Computed values

Calculations on C13H10N4 (Cc) with r2SCAN+rVV10 yield an energy of formation of 0.11 eV per atom. Calculations on KTlCuBr6 (P1) with r2SCAN+rVV10 yield an energy of formation of -0.81 eV per atom. With r²SCAN, we obtain for intermetallic Zr2PdAu3 (P4mm) an energy of formation of -0.73 eV per atom. With r²SCAN, we obtain for intermetallic Nb4Fe5Zn (P4/mmm) an energy of formation of 0.07 eV per atom.